| compound | space group | functional | remark | Pugh ratio (K/G) | compressional wave velocity [km/s] | transverse sound velocity [km/s] | average speed of sound [km/s] | characteristic Debye temperature Θ [K] | minimum lattice thermal conductivity [W/(m K)] | measured |
|---|---|---|---|---|---|---|---|---|---|---|
| Ga2Ni9V | P4/mmm | r2SCAN | metallic, and in good metals electrons carry most of the heat | 2.17 | 6.20 | 3.31 | 3.70 | 496 | 1.4 | - |
| Nb4CsCl11 | Pmma | r2SCAN | - | 1.68 | 3.25 | 1.87 | 2.08 | 213 | 0.46 | - |
| CuSm2RbS4 | Cmcm | r2SCAN | - | 1.73 | 4.48 | 2.56 | 2.84 | 291 | 0.63 | - |
| Y6Ge3TeSe2 | C2/m | r2SCAN+rVV10 | metallic, and in good metals electrons carry most of the heat | 1.52 | 4.85 | 2.87 | 3.18 | 321 | 0.68 | - |
| PbYb | P4/mmm | r2SCAN | metallic, and in good metals electrons carry most of the heat | 2.02 | 2.61 | 1.43 | 1.59 | 155 | 0.33 | - |
| Al3Au4Ca2Ge | P-4m2 | r2SCAN | metallic, and in good metals electrons carry most of the heat | 3.34 | 3.80 | 1.76 | 1.98 | 217 | 0.55 | - |
| CsCl-type KI | - | r2SCAN+rVV10 | - | 1.89 | 2.79 | 1.55 | 1.73 | 153 | 0.29 | KI (Fm-3m): Debye temperature 132 K (limit as T approaches 0 K); KI (NaCl structure, Fm-3m): transverse speed of sound 1.371 km/s (polycrystal, derived from elastic constants and density, VRH average); KI (rock salt, Fm-3m): longitudinal speed of sound 2.536 km/s (single crystal, 295 K, Hill average of single-crystal constants, ultrasonic pulse) |
| TiZr2O6 | P42/mnm | r2SCAN | - | 2.10 | 8.46 | 4.56 | 5.09 | 662 | 1.9 | - |